Simulation summary

With Hartree-Fock, we obtain for a neutral H interstitial in BaHOCl (Pnma) (32-atom cell) a net spin moment of the cell of 1 μB and a largest spin moment on one atom of 0.077 μB. With DD-r2SCANH, we obtain for a neutral rubidium vacancy defect (site 3 of 3) in ordered Rb₁.₅K₀.₅AuSb (Pm, no. 6) (calculated in a cell of 32 atoms) a net spin moment of the cell of 1 μB and a largest spin moment on one atom of 0.197 μB. Calculations on indium replacing tin (In<sub>Sn</sub>) in thallium tin trichloride (R3c) (sublattice concentration 1/6) with DFT (r2SCAN) (remark: doubtful: the moment doesn't fit the electron count, so bands are partly filled on this k-mesh) yield a net spin moment of the cell of 0.778 μB and a largest spin moment on one atom of 0.292 μB. Calculations on a neutral radium vacancy (V<sub>Ra</sub>) in FeO<sub>6</sub>Ra<sub>2</sub>Ta (Fm-3m) (40-atom supercell) with PBEsol+U (remark: not the ground state) yield a net spin moment of the cell of 18.02 μB and a largest spin moment on one atom of 4.097 μB. Calculations on Hf substituting for Zn in ilmenite-type ZnTiO3 (R-3) (12.5% Hf) with DFT (r2SCAN) yield a net spin moment of the cell of 2 μB and a largest spin moment on one atom of 0.298 μB. Calculations on a neutral phosphorus vacancy (V<sub>P</sub>) (next to 2 B) in AlAsB<sub>2</sub>P<sub>2</sub> (Cmc2<sub>1</sub>) (72-atom supercell) with DD-r2SCANH yield a net spin moment of the cell of 1 μB and a largest spin moment on one atom of 0.264 μB. Calculations on a neutral O vacancy (4-fold site) in Mg2V2O7 (C2/m) (33-atom cell) with DFT-PBEsol yield a net spin moment of the cell of 2 μB and a largest spin moment on one atom of 0.545 μB. Calculations on vanadium replacing molybdenum in Mo<sub>2</sub>Nb<sub>2</sub>O<sub>11</sub> (R-3m) (sublattice concentration 1/4) with r2SCAN+D3(BJ) yield a net spin moment of the cell of 1 μB and a largest spin moment on one atom of 0.166 μB.